Computed values

At the HSE06 on r2SCAN geometries level, an In atom (neighbours O at 2.12, 2.17, 2.21, 2.32 and 2.35 Å; H at 1.87 Å; nearest metal Zn at 3.04 Å; 1.87 Å from the defect) at an O vacancy holding one H (charge 0; as H on metal; the missing O was bonded to 1 In, 1 Ga and 1 Zn; nearest metals In at 1.9 Å, Zn at 2.0 Å, Ga at 2.3 Å, In at 2.8 Å and In at 3.5 Å) in amorphous InGaZnO4 (remark: not checked against measurements; a learned potential made the glass; it may ionize in a larger cell; this method's Ga and In couplings were 30 to 70% too small in two measured radicals; the isotropic part lacks core polarization; this form is never the stable one in HSE06) shows an isotropic hyperfine constant A_iso of ¹¹⁵In of 729 MHz, a principal hyperfine parameter Aii of ¹¹⁵In (smallest in magnitude) of 702 MHz, an intermediate-magnitude principal value of the ¹¹⁵In hyperfine tensor of 703 MHz and a ¹¹⁵In hyperfine coupling tensor principal component (largest in magnitude) of 783 MHz.